Simulation summary

PBEsol gives the (001) surface of La2AsSe in I41/amd (12.1 Å film) (remark: doubtful) an E_vac − E_F of 2.83 eV.